[LDA] IrAu₂Zn₅(100) (space group I4/mmm, tetragonal), 8.0 Å thin film (remark: doubtful: it includes the strain energy of another functional's geometry): specific surface energy = 1.97 J m-2